First-principles data

With SevenNet-l3i5+D3(BJ) (machine-learned potential), we obtain for Nb substituting for Zr in Zr2Br5Cl (space group Amm2) (1 in 8) a substitution energy of 2.01 eV.

With DFT-LDA, we obtain for Au_Ru in tetragonal Ru2MoTi3 (space group P4/mmm, #123) (substituted fraction x = 1/8) (remark: doubtful: it includes the strain energy of another functional's geometry) a substitution energy of 0.67 eV.

Calculations on Mn_Fe (site 4 of 5) in monoclinic Co3Fe5B4 (space group Cm, #8) (substituted fraction x = 1/15) with MACE-MPA-0 (machine-learned potential) yield a substitution energy of -0.20 eV.

Calculations on Zn substituting for Fe in CaIrFeGe2 (space group I-4m2) (1 in 5) with HSE (remark: doubtful: it includes the strain energy of another functional's geometry) yield a substitution energy of 0.33 eV.

With TM, we obtain for Sn substituting for Zn in Zn2PN3 (space group Cmc21) (1 in 12) (remark: doubtful: it includes the strain energy of another functional's geometry) a substitution energy of 3.16 eV.

Calculations on Se substituting for N (next to 1 Ga and 3 In) in InGaN2 (space group R3m) (1 in 14) with MACE-MPA-0 (machine-learned potential) yield a substitution energy of 1.23 eV.

With N12, we obtain for As_Sb (site 4 of 4) in tetragonal Al2Ga5Sb7 (space group I-4m2, #119) (substituted fraction x = 1/14) (remark: doubtful: it includes the strain energy of another functional's geometry) a substitution energy of -0.22 eV.

With PET-MAD-S 1.6 (machine-learned potential), we obtain for I_Se in cubic Cu3SbSe4 (space group P-43m, #215) (substituted fraction x = 1/16) a substitution energy of 0.21 eV.

Calculations on Cr_W (next to 6 S) in hexagonal MoWS2Se2 (space group P-6m2, #187) (substituted fraction x = 1/6) with MS-B86bl (remark: doubtful: it includes the strain energy of another functional's geometry) yield a substitution energy of 0.91 eV.

Calculations on Au_Ni in monoclinic Ni4Ti3Ge2Si2 (space group C2/m, #12) (substituted fraction x = 1/12) with HSE yield a substitution energy of 1.74 eV.

With GGA-PBEsol, we obtain for As_P (6-fold site) in orthorhombic Co5LaP3 (space group Cmcm, #63) (substituted fraction x = 1/12) a substitution energy of 0.90 eV.

With SCAN+rVV10, we obtain for As_Se (next to 4 Cd) in trigonal Hg3Cd3S4Se2 (space group P3m1, #156) (substituted fraction x = 1/6) (remark: doubtful: it includes the strain energy of another functional's geometry) a substitution energy of 2.13 eV.

Calculations on Sn_Al in tetragonal AlZnCuNi (space group P4mm, #99) (substituted fraction x = 1/8) with GGA-PBEsol yield a substitution energy of 1.34 eV.

Calculations on Sr_Eu in monoclinic PdEuKO3 (space group C2/m, #12) (substituted fraction x = 1/6) with r²SCAN (remark: doubtful: the cell isn't fully relaxed) yield a substitution energy of 1.56 eV.

Calculations on Pt_Ag (next to 2 Ag, 4 Al and 6 Zn) in monoclinic Al2Zn4Ag3 (space group C2/m, #12) (substituted fraction x = 1/12) with PET-MAD-S 1.6 (machine-learned potential) yield a substitution energy of -1.79 eV.

Calculations on Cu_Au in tetragonal InAu2 (space group I4/mmm, #139) (substituted fraction x = 1/18) with HSE yield a substitution energy of 0.22 eV.

With HSE06+D3(BJ), we obtain for Cd_Se (site 2 of 3) in monoclinic HfSe3 (space group P21/m, #11) (substituted fraction x = 1/24) a substitution energy of 0.41 eV.

With SCAN+rVV10, we obtain for Ga substituting for Hg in HgSe (space group P42/mnm) (1 in 16) (remark: doubtful: it includes the strain energy of another functional's geometry) a substitution energy of -0.41 eV.

With r2SCAN+rVV10, we obtain for Ni_Au in trigonal Zn2AuY3 (space group P-3m1, #164) (substituted fraction x = 1/6) a substitution energy of 1.25 eV.

Calculations on Br_Se in pyrite-type MgSe2 (substituted fraction x = 1/16) with GGA-PBEsol yield a substitution energy of 0.02 eV.

Calculations on Al substituting for As (site 2 of 2) in Y8GeAs4S3 (space group R-3m) (1 in 8) with GGA-PBEsol yield a substitution energy of 3.52 eV.

Calculations on Ge_Sn in tetragonal SnIn2Te (space group I-42d, #122) (substituted fraction x = 1/8) with HSE (remark: doubtful: it includes the strain energy of another functional's geometry) yield a substitution energy of 0.03 eV.

Calculations on Hf_Co in C15 Co2Nb (substituted fraction x = 1/16) with SevenNet-l3i5 (machine-learned potential) yield a substitution energy of 0.31 eV.

Calculations on Mn_Mo in tetragonal Mo2Ta3 (space group I4/mmm, #139) (substituted fraction x = 1/10) with HSE yield a substitution energy of 1.52 eV.